VPdAu [I4mm], (110) surface, 5.8 Å film / HSEsol (remark: doubtful: it includes the strain energy of another functional's geometry) / surface formation energy 1.76 J/m^2
orthorhombic TlScO2 [Ima2] / sX-LDA / calculated bandgap energy 3.21 eV